Calculated properties

1. VN (space group P-6m2), Pd on V's site: PBEsol on r2SCAN geometries (remark: not checked against measurements) Pd impurity formation energy, referenced to bulk Pd and bulk V 5.40 eV
2. an extra Co atom in amorphous SiO2 of ordinary density, built by bond switching, charge 0, mean over cells' lowest sites: r2SCAN+rVV10 on r2SCAN geometries (remark: not checked against measurements; the glass is a bond-switching model) dissolution energy relative to bulk Co 3.35 eV, insertion energy relative to an isolated Co atom -1.54 eV
3. RuSi (space group Pm3̄m), cadmium atom occupying a ruthenium lattice site (Cd_Ru), chemical potentials bounded by the elemental phases or spontaneous vacancy formation, competing compounds not considered: r²SCAN (remark: not checked against measurements; may not be converged with the cell's size) heat of solution of bulk cadmium at the Ru-rich limit 4.10 eV, heat of solution of bulk cadmium at the Si-rich limit 3.83 eV
4. Mo2C (space group Pbcn), Ta on Mo's site: RPBE on r2SCAN geometries (remark: not checked against measurements) Ta impurity formation energy, referenced to bulk Ta and bulk Mo -0.76 eV
5. V₂AlC (space group P6₃/mmc), interstitial iron (Feᵢ): RPBE on r2SCAN geometries (remark: not checked against measurements) dissolution energy of Fe, referenced to bulk Fe 2.81 eV
6. Ta₂N (space group P3̄1m), yttrium atom occupying a tantalum lattice site (Y_Ta), chemical potentials bounded by the elemental phases or spontaneous vacancy formation, competing compounds not considered: optB86b-vdW on r2SCAN geometries (remark: not checked against measurements) heat of solution of bulk yttrium at the Ta-rich limit 0.40 eV, heat of solution of bulk yttrium at the N-rich limit -1.14 eV
7. MoN (space group Pnma), V on Mo's site: optB86b-vdW on r2SCAN geometries (remark: not checked against measurements; the perfect host can distort, which makes this less sure) V impurity formation energy, referenced to bulk V and bulk Mo -1.26 eV
8. MoP (space group P6̄m2), interstitial nitrogen (Nᵢ), nitrogen in its most stable position, adjacent to 1 P and 3 Mo, off-site displacement of host P, uptake from NH₃ with H₂ evolution: PBEsol on rescaled r2SCAN geometries (remark: not checked against measurements) solution energy E_sol excluding zero-point energy 3.73 eV, heat of solution with the ZPE correction calculated in r2SCAN 3.35 eV
9. TiC (space group Fm3̄m), palladium atom occupying a carbon lattice site (Pd_C): r²SCAN (remark: not checked against measurements) solution energy of Pd relative to bulk Pd and diamond 4.47 eV
10. NbSi2 (space group P6222), interstitial Ni: RPBE on r2SCAN geometries (remark: not checked against measurements) dissolution energy of Ni, referenced to bulk Ni 0.96 eV
11. WC (space group P6̄m2), Cl bound to the C vacancy, Cl with 6 W and 8 C neighbors, incl. vacancy formation, μ_Cl from HCl with H₂ released, μ_C from pure C: RPBE on rescaled r2SCAN geometries (remark: not checked against measurements) solution energy E_sol excluding zero-point energy 4.72 eV, heat of solution with the ZPE correction calculated in r2SCAN 4.75 eV
12. HfN (space group Fm3̄m), Cl bound to the N vacancy, Cl with 6 Hf and 12 N neighbors, incl. vacancy formation, μ_Cl from HCl with H₂ released, μ_N from pure N: r2SCAN+rVV10 on rescaled r2SCAN geometries (remark: not checked against measurements) solution energy E_sol excluding zero-point energy 6.38 eV, heat of solution with the ZPE correction calculated in r2SCAN 6.40 eV